Task: estimate the r2SCAN result for Ca4SnTe5 (C2/m).
Answer: calculated minimum direct energy gap 2.32 eV and calculated Eg (with SOC) 1.91 eV

Task: estimate the HSE06 result for CsLiGa2S2Cl4 (C2/c).
Answer: calculated minimum direct energy gap 4.77 eV, calculated Eg (with SOC) 4.76 eV, density 2.49 g/cm^3 and energy relative to the most stable decomposition products 43 meV/atom